Task: estimate the HSE06 result for N on O's site next to interstitial H in monoclinic HfO2 [P21/c] (charge -1, spin 1/2, on the O site with 3 Hf at a mean 2.08 Å, about C1 symmetry) (remark: this charge is never the stable one).
Answer: net unpaired spin on all hydrogen atoms combined 0.01 electrons, net unpaired spin on all hafnium atoms combined 0.64 electrons, net unpaired spin on all nitrogen atoms combined 0.00 electrons and net unpaired spin on all oxygen atoms combined 0.34 electrons

Task: estimate the r2SCAN ΔSCF on r2SCAN+rVV10 geometries result for a C atom (bonded to O and 3 C; one of 3 alike) of gaseous tris(tert-butoxy)(hydroxy)silane (Si(OH)(OtBu)3) (isolated molecule).
Answer: binding energy E_b of the carbon 1s level with respect to the vacuum level on a scale anchored to one measured peak 292.01 eV, C 1s BE shift from C with 4 bonded H neighbors in CH4 vapor 1.17 eV, initial-state contribution to the C 1s core-level shift relative to C bonded to 4 H in gas-phase CH4 2.32 eV and screening contribution to the C 1s binding energy shift with respect to C bound to 4 H atoms in gaseous CH4 -1.15 eV

Q: What does r2SCAN+rVV10 give for the reaction Hf(NMe2)4 → Hf(NMe2)3* + NMe2* (dissociative adsorption) on adsorbate-free β-Ga2O3(010) (1.37 nm² cell) (remark: the saddle may be that of another motion)?
A: The ZPE correction to the activation barrier, relative to the adsorbed state is -0.04 eV and the ΔZPE of the transition state relative to the separated reactants is 0.04 eV.

Q: What does rev-vdW-DF2 with HSE06 band edges give for La incorporated on the Si sublattice in orthorhombic Si2ON2 [Cmc21] (with the pure elements as reservoirs) (remark: not converged with the cell's size; not checked against measurements)?
A: The energy of defect formation with the Fermi level at the gap centre is 2.28 eV and the energetically most favorable charge state, Fermi level halfway between VBM and CBM is -1 e.

Task: estimate the LAK on r2SCAN geometries result for an O atom (bonded to 3 In and 1 Zn; 3.15 Å from the defect) at an O vacancy (charge +2; the missing O was bonded to 4 In; nearest metals In at 2.3 Å, In at 2.3 Å, In at 2.5 Å, In at 2.6 Å and Ga at 3.7 Å) in amorphous In-Ga-Zn oxide (In:Ga:Zn = 4:1:1) (remark: such values missed their lab check; a learned potential made the glass).
Answer: ¹⁷O QCC (C_Q) 2.53 MHz

Task: estimate the ωB97M-V//PBE0-D3(BJ) in PySCF result for the gas-phase reaction Al(dmap)Cl2 → Al(dmap)Cl + Cl (dmap: 1-dimethylamino-2-propoxide) (remark: not checked against measurements).
Answer: heat of reaction, ΔH, at 298 K 539.3 kJ/mol

Task: estimate the PBEsol result for the band of the Ru-C stretch of CH bonded to two C and Ru (mixed with the skeletal bend at CH bonded to two C and Ru; the higher in wavenumber of 2 such; one mode per cell) at the reacting site after the step aniline → NHPh* + H* (aniline dissociates at a bond to H) on bare Ru(0001) (1.0 nm² cell) (remark: not checked against measurements; the product may have lower forms).
Answer: out-of-plane IR intensity per cell 0.0 km/mol

Q: What does optB88-vdW//rev-vdW-DF2 give for Ni(PF3) on Si-terminated NiSi2(111) (remark: the same calculation in rev-vdW-DF2 missed its lab check)?
A: The E_f (vs. Ni(s), HF(g), PH3(g), H2(g)) is -3.13 eV.

Task: estimate the HSE06 result for Ir incorporated on the Si sublattice in 4H-SiC (in its lowest form at each charge) (remark: not checked against measurements).
Answer: P_min (q = -1, E_F at VBM), lowest principal value of the elastic dipole tensor P_ij (P > 0 for expansion) 3.9 eV, intermediate principal value of the elastic dipole tensor (positive = expansive) for charge state -1, Fermi level at the VBM 10.4 eV and largest principal value of the elastic dipole tensor in charge state -1 with the Fermi level at the VBM (positive for lattice expansion) 15.2 eV

Task: estimate the PBE0-D3(BJ)//ωB97X-D3(BJ) result for the reaction Ir(O)H(g) → IrO(g) + H(g) (remark: not checked against measurements; a ground state's spin is unsure).
Answer: bond strength (BDE, 0 K) 3.00 eV

Q: What does HSE06 give for an O vacancy near the interface of orthorhombic Hf0.5Zr0.5O2(100) on amorphous SiO2 (5.9 Å into the orthorhombic Hf0.5Zr0.5O2 from interface 1, at a site bonded to 1 Hf + 2 Zr) (remark: one site in one model; this method missed its lab check)?
A: The +1/0 trap level above the valence band edge of amorphous SiO2 is 4.73 eV, the conduction band minimum of amorphous SiO2 minus the (+1/0) charge transition level is 2.74 eV, the CTL (0/-1) relative to the o-Hf0.5Zr0.5O2 VBM is 5.06 eV, the transition level below conduction band of orthorhombic Hf0.5Zr0.5O2 (0/-1) is 0.51 eV, the 0/-1 trap level above the valence band edge of amorphous SiO2 is 5.71 eV and the conduction band minimum of amorphous SiO2 minus the (0/-1) charge transition level is 1.76 eV.

Task: estimate the ωB97X-D3(BJ) result for the product complex of the gas-phase silylation Al(CH3CH(CH3)O)(CH3)2 + SiH4 → Al(SiH3)(CH3)2 + CH3CH(CH3)OH (singlet).
Answer: S − S(separated reactants) at 298 K and 1 bar -144.4 J/(mol K) and net Hirshfeld charge on the first reactant moiety 0.03 e